Simulation summary

r²SCAN gives a neutral Y-on-Pt antisite in La2YPt2 (space group P4/mbm) (30-atom cell) an electronic DOS in a window of about ±0.4 eV centered on the Fermi energy of 0.958 states/eV per atom.
HSE gives neutral Oᵢ in intermetallic KTl (space group Cmce, No. 64) (24-atom cell) a calculated largest energy gap near the Fermi level of 0.449 eV and a calculated E_gap (HOMO-LUMO) of 0.449 eV.
r²SCAN gives Mo_{Cr} in scheelite-type SrCrO₄ (1 in 4) an energy of substitution of -1.29 eV.
r²SCAN gives the (110) surface of Pt3AuZn2 (space group P4/mmm) (4.0 Å film) a mean NN distance of 2.658 Å, a geometric slab thickness excluding atomic radii of 2.300 Å and a separation of the closest pair of atoms of 2.613 Å.